Calculated properties

Formula; Symmetry; Case; Theory; Result
(010)-oriented Cu₁₆Mg₇PtSi₈Se₂₄S₈ surface; Cm; -; r²SCAN; surface energy γ 0.57 J/m²
(001)-oriented NiRhBi₄ surface; P2/m; NSP calculation; r²SCAN; surface energy γ 0.74 J/m²
Ni₁₂Zn₃GaN₃; R3̄m; -; r²SCAN; mean atomic volume 10.5 Å³ per atom
PdO₂; Pbcn; -; r²SCAN; theoretical bandgap 0.32 eV
W₅ReSi₁₂; P2/m; -; r²SCAN; "G-modulus 194 GPa; Young's modulus 457 GPa"
Ta₃Ag; C2/m; -; GGA-PBEsol; ΔHf 0.06 eV/atom
KBiTe2; C2/c; -; HSE06 with spin-orbit coupling; "difference between the direct and fundamental band gaps (HSE06+SOC) 0.16 eV; HSE06 band gap reduction due to spin-orbit coupling 0.36 eV"
NaLi₁₀Ca₄NbSi₄S₂₀; I4̄2m; -; r2SCAN+rVV10; ΔHf -1.48 eV/atom